DFT results

In4Ga2P3As3 (Cm), neutral Ga antisite on the In site (site 4 of 4), relative to the pure elements, supercell of 36 atoms / PET-OMat-S (machine-learned potential) / formation enthalpy -0.32 eV
wurtzite InN (P6_3mc), neutral In self-interstitial, 36-atom cell, In-rich growth conditions / optB88-vdW (remark: doubtful: it includes the strain energy of another functional's geometry) / formation enthalpy 6.71 eV
H2CdO2 (P-3m1), neutral O vacancy, under -1.6% of biaxial strain in the (0001) plane (on the ordered crystal's own axes), 45-atom cell, from the pure elements / MACE-MPA-0+D3(BJ) (machine-learned potential) / formation enthalpy 3.82 eV
chalcopyrite MgSiP2, neutral Si-site vacancy, relative to the pure elements, supercell of 32 atoms / PBEsol / formation enthalpy 3.77 eV